Compound, Case, Functional, Remark, Result
reaction Cu(hfac)(cod)* → Cu(cod)* + hfac* on Al-terminated θ-CuAl2(001) precovered with 1.6 CH3CH(CH2)CH3 per nm², "1.83 nm² cell, cod: 1,5-cyclooctadiene, hfac: hexafluoroacetylacetonate", rev-vdW-DF2, this method missed its lab check on clean surfaces' barriers; the surface itself rearranges; an adsorbed state may be short-lived; it may split as it lands; the layer has a lower arrangement that the search missed; the layer rearranges into a lower form than its reference; no saddle was found on the path, energy barrier of the proposed pathway from the adsorbed reactant 0.02 eV
baddeleyite-type HfO2, "Ta-Zr pair (Ta(Hf)–Zr(Hf)), charge 0, spin 1/2, about C1 symmetry, nucleus: Hf with 7 O at 2.05 to 2.25 Å, 4.04 Å from the atom with the most spin", r2SCAN on HSE06 geometries, -, spin-up minus spin-down electron count in the atom's Voronoi cell 0.008 electrons
beta-Si3N4, "H-H pair (H(i)–H(i)), spin-polarized, total moment 0 μB at charge state +2 and 1 μB at charge state +1", HISS, one charge is never the lowest (negative U); the pair isn't bound at some charges, mass-weighted displacement ΔQ between charge states +2 and +1 1.95 amu^½ Å; maximum ionic displacement between the +2 and +1 charge states 1.43 Å
α-cristobalite SiO2(101) at a single-silanol coverage of 4.9 groups/nm², "etch step (*O)3Si(CF3) + HF(g) + H2O(g) → (*O)3SiF + CHF3(g) + H2O(g) (HF replacing CF3, with H2O as the proton's relay), 1.63 nm² slab model", r2SCAN+rVV10, not checked against measurements, energy of reaction for infinitely separated reactants and products -1.81 eV